First-principles data

An O atom (in a molecule with no bond to the surface; bonded to H and C; donating an H bond to N) of intact adsorbed iPrOH on amorphous Si3N4 with NH2 and NH surface densities of 4.3 and 4.3 nm⁻², respectively (coverage 0.86 per nm²) was studied in PBEsol ΔSCF on r²SCAN+rVV10 geometries (remark: its lab check passed, but had no case like this; one small patch, and a learned potential made the glass; the surface is metastable, as it has a lower form), where its core-level O 1s binding energy (from the vacuum level of the adsorbate-free surface, calibrated to one measured line) equals 536.21 eV.

An O atom (bonded to 2 Al at 1.72 to 1.86 Å and 1 La at 2.29 Å; bonded to the added La; 3.5 Å into the amorphous Al2O3 from the electrode's outer plane) at La on Al's site (2.4 Å into the amorphous Al2O3 from the electrode's outer plane) in a stack of Mo(110)/a-Al2O3/Mo(110) (+6.2 O/nm²) was studied in LAK ΔSCF on r²SCAN geometries (remark: atoms' shifts narrowly missed their lab check; one small model of the interface; the stack has a lower, rebuilt form; the oxide's binding energies are probably too high), where its core-level O 1s binding energy (from the Fermi level, calibrated to one measured line) equals 530.71 eV.